Relaxed structures from a DFT study of these cases:
- an O vacancy with added 2 H near the interface of monoclinic HfO2(001) on amorphous SiO2
- an O vacancy near the interface of monoclinic HfO2(001) on amorphous SiO2

They can include metastable forms and reference structures, such as a clean host or a free molecule. Learned potentials proposed many of the starting structures, and made any amorphous part.

A periodic cell (H2Hf50O177Si39, charge +4), relaxed in r2SCAN:
268
Lattice="11.4649 0 0 0.1224 11.5557 0 0 0 26.6217" pbc="T T T"
O 0.534 4.085 0.031
O 10.503 1.823 0.075
O 2.874 8.646 0.095
O 7.939 8.841 0.114
O 3.471 11.324 0.088
O 6.114 4.132 0.245
O 1.158 6.75 0.168
O 2.783 2.283 0.509
O 9.652 5.271 0.549
O 0.57 9.317 0.463
O 7.445 0.279 0.594
Hf 5.648 11.397 0.691
O 5.409 6.964 0.785
Hf 3.484 6.785 1.027
Hf 9.985 9.002 0.971
Hf 0.779 2.23 1.194
Hf 7.737 4.495 1.191
Hf 9.152 0.784 1.376
Hf 4.683 3.178 1.385
Hf 2.399 10.104 1.544
Hf 0.118 5.565 1.569
O 8.276 2.678 1.745
O 3.591 4.879 1.748
Hf 6.809 7.973 1.657
O 1.186 0.31 1.765
O 5.845 9.717 1.875
O 10.644 7.354 1.997
O 5.462 1.429 2.349
O 7.739 6.152 2.432
O 10.124 10.68 2.384
O 0.907 3.767 2.529
O 3.286 8.356 2.568
O 10.797 1.741 2.712
O 8.598 8.656 2.715
O 6.282 4.017 2.778
O 1.704 6.281 2.779
O 3.852 10.955 2.781
O 3.538 2.842 3.228
O 10.338 5.117 3.226
O 8.136 0.556 3.254
O 1.231 9.727 3.255
O 5.887 7.58 3.482
Hf 0.326 11.553 3.64
Hf 7.126 2.283 3.651
Hf 2.608 4.609 3.691
Hf 9.496 6.965 3.697
Hf 4.838 9.346 3.751
Hf 3.959 1.044 4.027
Hf 10.857 3.343 4.131
Hf 6.312 5.678 4.143
Hf 1.762 7.932 4.122
Hf 8.659 10.303 4.077
O 1.925 0.775 4.407
O 6.648 10.039 4.45
O 8.844 3.032 4.466
O 4.312 5.389 4.461
O 11.224 7.552 4.565
O 5.857 1.316 5.018
O 10.537 10.547 5.039
O 1.298 3.629 5.09
O 8.215 5.922 5.09
O 3.637 8.252 5.154
O 11.134 1.465 5.323
O 6.59 3.784 5.348
O 2.049 6.074 5.406
O 8.947 8.381 5.375
O 4.375 10.722 5.38
O 3.578 2.053 5.892
O 10.487 4.371 5.945
O 1.356 8.977 5.922
O 8.27 11.305 5.914
O 5.953 6.592 6.032
Hf 1.575 1.743 6.271
Hf 8.48 4.038 6.304
Hf 10.844 8.619 6.338
Hf 6.286 10.965 6.292
Hf 3.921 6.361 6.352
Hf 9.899 0.41 6.692
Hf 5.305 2.764 6.665
Hf 7.705 7.328 6.749
Hf 3.091 9.659 6.741
Hf 0.751 5.067 6.773
O 2.129 11.451 7.042
O 8.948 2.22 7.127
O 4.369 4.554 7.143
O 6.706 9.11 7.079
O 11.284 6.857 7.241
O 6.181 1.069 7.641
O 1.634 3.365 7.707
O 8.556 5.635 7.738
O 10.857 10.271 7.652
O 3.987 7.952 7.761
O 0.077 1.294 7.941
O 6.998 3.608 7.953
O 4.785 10.509 8.025
O 2.426 5.928 8.052
O 9.312 8.182 8.076
O 8.792 0.056 8.524
O 4.247 2.463 8.497
O 1.991 9.306 8.52
O 11.12 4.71 8.619
O 6.643 7.008 8.669
Hf 7.892 1.843 8.886
Hf 5.673 8.769 8.879
Hf 1.065 11.126 8.868
Hf 3.295 4.23 8.962
Hf 10.213 6.506 9.079
Hf 4.656 0.687 9.237
Hf 7.081 5.143 9.33
Hf 0.138 2.898 9.359
Hf 2.476 7.576 9.435
Hf 9.367 9.829 9.364
O 2.701 0.254 9.649
O 7.302 9.573 9.758
O 9.601 2.435 9.87
O 5.088 4.898 9.902
O 0.52 7.12 9.913
O 11.243 10.132 10.205
O 6.531 0.772 10.263
O 1.994 3.195 10.297
O 8.864 5.376 10.386
O 4.45 7.857 10.416
O 0.45 1.001 10.535
O 7.277 3.277 10.509
H 5.133 10.218 10.594
O 2.822 5.615 10.665
O 9.713 7.894 10.804
O 4.297 1.666 11.033
O 2.114 8.808 11.143
O 11.206 3.889 11.246
O 8.976 10.93 11.162
H 6.547 7.291 11.439
Hf 2.31 1.196 11.519
Hf 9.179 3.636 11.573
O 6.64 6.325 11.601
Hf 7.099 10.467 11.636
Hf 4.577 5.806 11.698
Hf 0.147 8.24 11.728
Hf 10.638 0.009 11.843
Hf 6.115 2.168 11.799
Hf 3.867 9.379 11.935
Hf 1.496 4.556 12.053
O 7.466 8.694 12.321
O 3.075 11.099 12.254
O 4.99 3.857 12.514
Hf 8.584 7.064 12.527
O 1.443 6.813 12.571
O 10.985 9.832 12.702
O 9.651 1.67 12.792
O 2.525 2.866 12.836
O 7.226 0.68 12.873
O 7.617 3.084 13.019
O 3.963 7.632 13.027
O 5.467 10.505 13.032
O 0.758 0.618 13.105
O 9.336 5.01 13.075
O 3.225 5.33 13.317
O 10.552 7.088 13.283
O 4.766 1.571 13.572
Si 3.967 3.071 13.571
Si 2.658 6.829 13.643
Si 8.262 1.723 13.654
O 0.436 4.714 13.687
Si 10.584 5.555 14.013
Si 5.043 0.028 14.231
O 1.596 9.778 14.239
O 8.169 7.036 14.448
Si 0.876 11.275 14.449
O 3.938 10.975 15.038
O 10.809 11.061 14.993
O 3.849 3.465 15.08
O 2.23 7.365 15.097
O 8.203 1.69 15.266
O 6.156 0.236 15.359
O 10.362 5.357 15.592
Si 1.586 8.79 15.56
O 8.944 9.239 15.647
O 1.567 0.393 15.686
Si 8.284 7.757 15.881
O 11.501 8.702 15.98
Si 10.367 9.877 16.036
Si 6.889 1.383 16.234
Si 2.944 11.104 16.304
O 5.985 2.726 16.402
Si 4.594 3.569 16.508
O 6.807 7.868 16.48
O 2.462 9.586 16.673
O 4.783 5.15 16.755
O 9.141 7.002 17.047
Si 10.304 5.88 17.133
O 3.477 0.327 17.535
O 0.263 6.54 17.527
O 10.334 10.524 17.494
O 3.534 2.972 17.552
O 7.207 0.784 17.692
O 4.585 7.702 17.661
Si 6.074 8.344 17.827
Si 4.256 6.132 17.942
O 6.275 9.939 17.866
O 2.688 5.947 18.182
O 10.038 4.757 18.298
Si 3.099 1.668 18.388
O 1.523 1.629 18.706
Si 7.04 11.091 18.715
Si 1.27 6.391 18.784
Si 10.091 10.65 19.082
O 5.087 5.652 19.242
O 6.659 7.765 19.234
O 8.485 10.669 19.329
O 10.719 0.429 19.575
O 1.407 7.79 19.562
O 3.999 1.703 19.709
Si 10.758 4.44 19.754
O 0.678 5.278 19.789
Si 0.421 1.498 19.895
O 10.794 9.407 19.851
O 5.993 11.389 19.906
O 11.113 2.896 20.004
Si 6.193 6.471 20.083
O 7.461 5.537 20.375
O 1.841 10.189 20.448
Si 0.773 8.96 20.45
Si 4.848 0.78 20.716
O 9.85 4.874 21.022
O 1.229 1.051 21.252
O 5.472 6.837 21.502
O 5.853 1.716 21.552
Si 8.37 5.035 21.608
Si 2.227 11.27 21.608
O 3.836 11.549 21.601
O 5.214 4.204 21.982
O 0.57 8.501 22
O 7.759 3.613 22.158
Si 6.261 3.026 22.372
Si 5.029 5.706 22.564
O 8.32 6.168 22.797
O 1.721 10.622 23.034
O 3.539 5.857 23.122
Si 0.766 9.328 23.37
O 6.074 2.544 23.925
O 5.97 5.803 23.887
Si 7.362 6.564 24.047
O 10.794 9.765 23.968
O 10.142 0.671 24.304
O 1.66 4.735 24.333
O 7.083 8.132 24.298
O 11.255 2.963 24.387
Si 3.177 5.184 24.545
O 8.284 10.379 24.473
O 3.563 1.433 24.591
O 1.367 8.387 24.55
O 10.643 5.463 24.75
Si 9.813 10.74 24.765
Si 4.817 2.464 24.896
O 4.079 3.898 24.967
Si 0.3 4.349 25.038
Si 11.104 1.589 25.169
Si 7.279 9.399 25.285
O 8.075 5.997 25.416
O 1.137 1.052 25.658
O 5.965 10.216 25.724
O 3.362 6.211 25.753
Si 9.649 6.178 25.791
Si 2.764 1.085 25.96
O 10.108 7.692 26.008
Si 1.392 8.235 26.142
O 5.228 1.848 26.374
O 9.934 10.759 26.408

A periodic cell (H2Hf50O177Si39, charge +4), relaxed in r2SCAN:
268
Lattice="11.4649 0 0 0.1224 11.5557 0 0 0 26.6217" pbc="T T T"
O 0.543 4.084 0.038
O 10.512 1.818 0.085
O 2.876 8.646 0.099
O 7.944 8.825 0.109
O 3.481 11.326 0.097
O 1.162 6.749 0.171
O 6.133 4.133 0.261
O 2.792 2.285 0.516
O 9.648 5.271 0.539
O 0.573 9.315 0.471
O 7.455 0.276 0.595
Hf 5.66 11.392 0.69
O 5.407 6.968 0.787
Hf 3.483 6.782 1.033
Hf 9.987 8.997 0.976
Hf 0.788 2.228 1.204
Hf 7.752 4.486 1.212
Hf 9.159 0.778 1.386
Hf 4.696 3.174 1.393
Hf 0.118 5.562 1.573
Hf 2.406 10.102 1.552
Hf 6.81 7.971 1.66
O 1.195 0.309 1.774
O 8.288 2.67 1.763
O 3.601 4.876 1.754
O 5.854 9.719 1.885
O 10.644 7.348 2.002
O 5.466 1.422 2.356
O 7.742 6.149 2.444
O 10.13 10.674 2.391
O 0.907 3.767 2.536
O 3.29 8.353 2.573
O 10.803 1.736 2.722
O 8.6 8.652 2.717
O 6.29 4.008 2.794
O 1.708 6.278 2.778
O 3.854 10.948 2.797
O 3.541 2.837 3.233
O 10.332 5.109 3.226
O 8.137 0.547 3.259
O 1.233 9.723 3.258
O 5.887 7.575 3.483
Hf 0.331 11.549 3.648
Hf 7.133 2.275 3.667
Hf 2.611 4.605 3.694
Hf 9.496 6.962 3.704
Hf 4.842 9.343 3.76
Hf 3.966 1.041 4.037
Hf 10.853 3.339 4.143
Hf 1.765 7.928 4.126
Hf 8.662 10.297 4.085
Hf 6.315 5.675 4.152
O 1.931 0.766 4.418
O 8.844 3.025 4.488
O 4.316 5.386 4.463
O 6.652 10.025 4.469
O 11.227 7.547 4.568
O 5.862 1.314 5.031
O 10.54 10.541 5.046
O 1.298 3.624 5.095
O 8.22 5.917 5.107
O 3.638 8.249 5.16
O 11.137 1.458 5.333
O 6.593 3.787 5.367
O 2.051 6.069 5.403
O 8.949 8.376 5.378
O 4.383 10.715 5.395
O 3.584 2.05 5.899
O 1.36 8.977 5.926
O 8.273 11.309 5.915
O 10.486 4.37 5.954
O 5.953 6.603 6.032
Hf 1.582 1.734 6.279
Hf 8.476 4.044 6.331
Hf 10.847 8.616 6.34
Hf 6.292 10.959 6.308
Hf 3.923 6.359 6.354
Hf 9.902 0.404 6.7
Hf 5.309 2.769 6.682
Hf 0.757 5.059 6.772
Hf 7.707 7.322 6.763
Hf 3.096 9.65 6.754
O 8.955 2.219 7.139
O 4.361 4.552 7.141
O 6.732 9.117 7.114
O 2.145 11.447 7.062
O 11.292 6.852 7.242
O 6.183 1.068 7.657
O 1.635 3.357 7.708
O 10.86 10.268 7.656
O 8.568 5.639 7.771
O 3.993 7.944 7.77
O 0.084 1.28 7.947
O 7.002 3.619 7.984
O 2.415 5.93 8.048
O 4.796 10.498 8.042
O 9.322 8.183 8.071
O 8.768 0.037 8.526
O 4.239 2.46 8.503
O 1.987 9.292 8.527
O 11.131 4.702 8.622
O 6.638 6.998 8.659
Hf 7.895 1.851 8.879
Hf 5.67 8.747 8.9
Hf 1.067 11.111 8.876
Hf 3.298 4.241 8.968
Hf 10.22 6.496 9.064
Hf 4.644 0.686 9.243
Hf 0.157 2.89 9.359
Hf 7.084 5.175 9.42
Hf 9.362 9.816 9.367
Hf 2.466 7.554 9.455
O 2.707 0.229 9.673
O 7.307 9.508 9.838
O 9.625 2.409 9.863
O 5.086 4.883 9.882
O 0.497 7.117 9.941
O 11.222 10.122 10.206
O 6.527 0.748 10.281
O 2.018 3.19 10.296
O 8.933 5.374 10.432
O 4.428 7.871 10.412
O 0.465 0.984 10.54
O 7.316 3.243 10.514
O 2.846 5.636 10.649
H 5.122 10.239 10.595
O 9.635 7.898 10.799
O 4.308 1.664 11.039
O 2.087 8.821 11.154
O 8.966 10.931 11.172
O 11.242 3.854 11.252
Hf 2.315 1.2 11.533
O 6.703 6.125 11.536
Hf 9.223 3.575 11.576
Hf 7.07 10.575 11.579
Hf 4.711 5.857 11.679
Hf 6.117 2.208 11.812
Hf 0.103 8.222 11.755
Hf 10.77 11.548 11.845
Hf 3.835 9.387 11.923
Hf 1.552 4.575 12.029
Hf 8.494 6.864 12.338
O 3.109 11.127 12.297
O 5.006 3.849 12.523
O 7.487 8.757 12.504
O 1.465 6.847 12.592
O 10.993 9.832 12.712
O 9.653 1.661 12.796
O 2.535 2.876 12.834
O 7.226 0.698 12.871
O 7.627 3.089 13.036
O 4.004 7.675 13.037
O 5.507 10.494 13.038
O 0.755 0.611 13.108
O 9.348 4.965 13.062
O 10.512 7.048 13.212
O 3.277 5.355 13.293
H 7.149 8.739 13.411
O 4.766 1.569 13.583
Si 3.975 3.079 13.573
Si 2.707 6.842 13.637
Si 8.266 1.729 13.667
O 0.47 4.733 13.652
Si 10.6 5.548 13.969
Si 5.046 0.025 14.231
O 1.622 9.774 14.238
O 8.053 6.972 14.312
Si 0.884 11.261 14.451
O 3.962 10.947 15.048
O 10.825 11.031 15.014
O 3.844 3.466 15.081
O 2.289 7.367 15.101
O 8.214 1.68 15.276
O 6.171 0.23 15.351
O 10.378 5.333 15.544
O 8.974 9.125 15.472
Si 1.613 8.778 15.552
O 1.587 0.397 15.67
Si 8.252 7.675 15.754
O 11.522 8.65 15.938
Si 10.354 9.79 15.975
Si 6.892 1.376 16.237
Si 2.952 11.102 16.301
O 5.99 2.721 16.393
O 6.791 7.906 16.378
Si 4.603 3.572 16.501
O 4.795 5.154 16.74
O 2.452 9.592 16.682
O 9.065 6.92 16.947
Si 10.267 5.842 17.086
O 3.486 0.337 17.525
O 0.19 6.543 17.527
O 10.201 10.357 17.456
O 3.549 2.985 17.555
O 4.589 7.7 17.61
O 7.198 0.773 17.696
Si 6.086 8.326 17.767
Si 4.226 6.139 17.906
O 6.288 9.918 17.853
O 2.649 5.972 18.1
O 10.003 4.706 18.238
Si 3.099 1.678 18.375
O 1.518 1.646 18.666
Si 1.231 6.354 18.749
Si 7.027 11.077 18.717
Si 10.057 10.582 19.044
O 5.017 5.661 19.232
O 6.674 7.705 19.156
O 10.739 0.365 19.431
O 8.464 10.664 19.355
O 1.362 7.719 19.587
O 3.977 1.707 19.71
Si 10.728 4.383 19.692
O 0.672 5.183 19.709
Si 0.394 1.457 19.823
O 10.766 9.367 19.852
O 5.96 11.378 19.887
O 11.041 2.83 19.952
Si 6.172 6.446 20.041
O 7.424 5.487 20.328
O 1.823 10.129 20.434
Si 0.741 8.911 20.453
Si 4.821 0.77 20.707
O 9.829 4.851 20.957
O 1.182 0.999 21.189
O 5.48 6.829 21.472
O 5.825 1.698 21.554
Si 8.354 5.01 21.558
Si 2.195 11.235 21.573
O 3.801 11.531 21.575
O 5.21 4.197 21.977
O 0.539 8.475 22.01
O 7.751 3.592 22.129
Si 6.252 3.011 22.36
Si 5.037 5.707 22.546
O 8.317 6.158 22.735
O 1.694 10.61 23.011
O 3.552 5.86 23.122
Si 0.749 9.316 23.369
O 6.082 2.537 23.918
O 5.985 5.814 23.862
Si 7.385 6.567 24.003
O 10.781 9.755 23.975
O 10.154 0.668 24.313
O 1.685 4.712 24.338
O 7.112 8.136 24.269
O 11.261 2.962 24.397
Si 3.196 5.183 24.545
O 8.281 10.392 24.483
O 3.571 1.438 24.599
O 1.365 8.39 24.554
O 10.675 5.471 24.75
Si 9.813 10.741 24.773
Si 4.831 2.464 24.899
O 4.107 3.905 24.971
Si 0.319 4.346 25.043
Si 11.113 1.587 25.179
Si 7.285 9.389 25.279
O 8.103 5.998 25.363
O 1.148 1.052 25.666
O 5.968 10.198 25.729
O 3.365 6.211 25.755
Si 9.661 6.177 25.778
Si 2.775 1.087 25.968
O 10.121 7.69 26.012
Si 1.393 8.236 26.146
O 5.242 1.848 26.377
O 9.937 10.755 26.416

A periodic cell (H2Hf50O177Si39), relaxed in r2SCAN:
268
Lattice="11.4649 0 0 0.1224 11.5557 0 0 0 26.6217" pbc="T T T"
O 10.495 1.842 0.103
O 0.535 4.089 0.052
O 2.878 8.652 0.084
O 7.938 8.846 0.117
O 3.454 11.329 0.094
O 1.171 6.74 0.201
O 6.149 4.175 0.305
O 2.778 2.305 0.511
O 9.646 5.303 0.536
O 0.587 9.319 0.509
O 7.453 0.265 0.615
Hf 5.681 11.413 0.691
O 5.457 7.028 0.754
Hf 3.547 6.791 0.951
Hf 9.996 9.025 0.981
Hf 0.78 2.243 1.224
Hf 7.757 4.501 1.245
Hf 9.122 0.797 1.403
Hf 4.726 3.202 1.39
Hf 2.408 10.105 1.55
Hf 0.133 5.593 1.586
Hf 6.822 7.998 1.685
O 1.192 0.323 1.774
O 8.308 2.697 1.808
O 3.611 4.909 1.751
O 5.861 9.743 1.898
O 10.633 7.364 2.007
O 5.472 1.453 2.365
O 10.129 10.699 2.398
O 0.913 3.782 2.545
O 7.747 6.174 2.467
O 3.291 8.364 2.561
O 10.814 1.756 2.74
O 8.615 8.677 2.731
O 6.296 4.029 2.827
O 1.678 6.283 2.821
O 3.855 10.973 2.789
O 3.546 2.864 3.235
O 10.328 5.126 3.236
O 8.137 0.565 3.283
O 1.243 9.743 3.267
O 5.886 7.589 3.5
Hf 0.214 0.012 3.654
Hf 7.143 2.303 3.694
Hf 2.622 4.63 3.702
Hf 9.494 6.98 3.721
Hf 4.838 9.361 3.757
Hf 3.977 1.065 4.035
Hf 1.772 7.943 4.128
Hf 8.666 10.312 4.101
Hf 10.861 3.364 4.158
Hf 6.32 5.698 4.182
O 1.938 0.796 4.408
O 8.856 3.044 4.51
O 4.323 5.403 4.477
O 6.656 10.031 4.472
O 11.227 7.562 4.572
O 5.867 1.328 5.04
O 10.548 10.563 5.045
O 1.312 3.647 5.102
O 8.223 5.939 5.124
O 3.644 8.26 5.151
O 11.151 1.48 5.336
O 6.603 3.794 5.391
O 2.062 6.089 5.418
O 8.951 8.398 5.389
O 4.383 10.733 5.371
O 3.594 2.054 5.91
O 1.362 8.986 5.914
O 8.278 11.314 5.925
O 10.499 4.392 5.965
O 5.958 6.603 6.064
Hf 1.593 1.743 6.287
Hf 6.288 10.953 6.32
Hf 8.481 4.066 6.351
Hf 3.926 6.368 6.385
Hf 10.854 8.625 6.351
Hf 9.905 0.428 6.703
Hf 5.316 2.757 6.723
Hf 3.108 9.656 6.746
Hf 0.779 5.068 6.793
Hf 7.693 7.365 6.811
O 2.139 11.454 7.039
O 8.967 2.244 7.14
O 4.37 4.543 7.14
O 6.718 9.135 7.132
O 11.324 6.866 7.25
O 10.871 10.289 7.646
O 6.213 1.049 7.671
O 1.653 3.354 7.713
O 8.576 5.656 7.781
O 3.997 7.973 7.751
O 0.093 1.295 7.947
O 7.018 3.631 7.997
O 2.443 5.914 8.043
O 4.783 10.511 7.986
O 9.355 8.198 8.054
O 8.813 0.084 8.506
O 4.296 2.449 8.548
O 1.973 9.304 8.486
O 11.148 4.707 8.629
O 6.683 7.042 8.714
Hf 7.9 1.867 8.902
Hf 1.085 11.121 8.874
Hf 3.331 4.213 8.986
Hf 5.646 8.809 9.018
Hf 10.228 6.516 9.079
Hf 4.692 0.586 9.294
Hf 0.168 2.891 9.369
Hf 7.1 5.207 9.429
Hf 2.468 7.574 9.436
Hf 9.386 9.857 9.358
O 2.697 0.282 9.644
O 7.389 9.559 9.736
O 9.632 2.436 9.868
O 5.111 4.9 9.864
O 0.516 7.088 9.945
O 11.269 10.106 10.207
O 6.583 0.791 10.288
O 2.019 3.173 10.3
O 4.364 7.682 10.313
O 8.952 5.379 10.432
O 0.456 0.984 10.544
O 7.328 3.276 10.535
O 2.833 5.58 10.649
O 9.682 7.888 10.759
O 4.319 1.652 11.071
O 2.143 8.829 11.099
O 8.973 10.983 11.105
O 11.249 3.857 11.262
Hf 2.326 1.184 11.537
O 6.726 6.202 11.541
H 5.893 8.894 11.455
Hf 9.222 3.594 11.582
Hf 4.71 5.938 11.636
Hf 6.998 10.475 11.55
Hf 0.158 8.268 11.715
Hf 6.124 2.195 11.807
Hf 3.994 9.448 11.807
Hf 10.746 11.53 11.824
Hf 1.561 4.577 12.02
O 3.083 11.114 12.288
Hf 8.496 6.929 12.361
O 5.029 3.884 12.494
O 1.474 6.877 12.581
O 7.977 8.943 12.682
O 10.992 9.836 12.719
O 9.652 1.657 12.806
O 2.546 2.891 12.839
O 7.212 0.68 12.887
O 4.049 7.664 12.95
O 0.717 0.651 13.142
O 7.633 3.089 13.05
O 9.367 4.989 13.054
O 5.459 10.56 13.054
O 10.521 7.086 13.225
O 3.283 5.373 13.286
Si 3.992 3.15 13.541
H 8.372 9.229 13.525
O 4.79 1.639 13.609
Si 8.255 1.71 13.649
Si 2.742 6.886 13.577
O 0.485 4.759 13.662
Si 10.618 5.581 13.946
Si 5.024 0.087 14.224
O 8.047 6.874 14.344
O 1.599 9.838 14.265
Si 0.833 11.297 14.467
O 3.868 3.523 15.066
O 2.345 7.428 15.057
O 10.785 11.029 15.06
O 3.912 11.078 15.056
O 8.206 1.678 15.274
O 6.132 0.249 15.383
O 8.98 9.071 15.411
O 10.389 5.349 15.537
Si 1.631 8.81 15.527
O 1.507 0.424 15.727
Si 8.232 7.628 15.739
O 11.544 8.64 15.949
Si 10.347 9.749 15.965
Si 6.887 1.391 16.228
Si 2.905 11.147 16.302
O 6.001 2.751 16.415
O 6.791 7.872 16.403
Si 4.612 3.602 16.481
O 2.46 9.616 16.68
O 4.799 5.181 16.757
O 9.064 6.922 16.962
Si 10.265 5.843 17.069
O 3.551 3.006 17.533
O 0.18 6.54 17.544
O 10.113 10.241 17.469
O 3.433 0.351 17.559
O 4.593 7.724 17.649
O 7.199 0.795 17.698
Si 6.104 8.327 17.778
Si 4.223 6.161 17.918
O 6.338 9.914 17.86
O 2.645 5.996 18.118
O 9.999 4.697 18.224
Si 3.089 1.719 18.372
O 1.509 1.739 18.674
Si 7.028 11.1 18.717
Si 1.217 6.35 18.762
Si 10.045 10.569 19.038
O 5.002 5.669 19.246
O 6.679 7.702 19.176
O 10.767 0.353 19.336
O 8.461 10.719 19.393
O 1.323 7.7 19.625
O 3.971 1.753 19.707
Si 10.709 4.372 19.682
O 0.668 5.15 19.699
Si 0.377 1.46 19.802
O 10.746 9.38 19.893
O 5.928 11.393 19.861
O 10.986 2.812 19.959
Si 6.164 6.441 20.052
O 7.407 5.464 20.323
O 1.819 10.115 20.439
Si 0.722 8.911 20.483
Si 4.811 0.796 20.691
O 9.814 4.862 20.942
O 1.156 0.988 21.165
O 5.837 1.712 21.525
O 5.482 6.832 21.48
Si 8.343 5.016 21.564
Si 2.181 11.236 21.569
O 3.785 11.554 21.551
O 5.23 4.202 21.975
O 0.536 8.48 22.039
O 7.756 3.595 22.146
Si 6.252 3.007 22.375
Si 5.04 5.706 22.56
O 8.305 6.189 22.706
O 1.695 10.614 23.008
O 3.547 5.837 23.098
Si 0.733 9.332 23.401
O 6.065 2.492 23.909
O 6.003 5.827 23.855
O 10.761 9.806 23.946
Si 7.394 6.603 24.004
O 10.129 0.699 24.328
O 7.113 8.166 24.264
O 11.245 2.983 24.414
O 1.704 4.695 24.355
O 8.27 10.417 24.502
O 3.535 1.435 24.588
Si 3.216 5.186 24.557
O 1.331 8.409 24.587
O 10.7 5.498 24.758
Si 9.801 10.766 24.803
Si 4.809 2.44 24.905
O 4.135 3.898 24.93
Si 0.331 4.362 25.064
Si 11.094 1.609 25.204
O 8.138 6.022 25.327
Si 7.268 9.416 25.304
O 1.129 1.062 25.664
O 3.45 6.235 25.705
O 5.935 10.199 25.725
Si 9.684 6.216 25.785
Si 2.761 1.097 25.978
O 10.137 7.728 26.005
Si 1.378 8.224 26.188
O 5.218 1.84 26.375
O 9.973 10.768 26.42
